First-principles data

When lacunar spinel GaNb₄S₈ is calculated with DFT (LDA), the formation energy from the elements is -1.13 eV atom⁻¹.

We ran vdW-DF3-opt2 on hexagonal cesium manganese tribromide (CsMnBr₃) (No. 194) and found that its G_iso is 8.94 GPa, its isotropic modulus of elasticity E is 23.2 GPa, its isotropic Poisson ratio ν is 0.296, its elastic constant C11 is 34.7 GPa, its elastic constant C12 is 12.2 GPa and its elastic constant C13 is 8.2 GPa.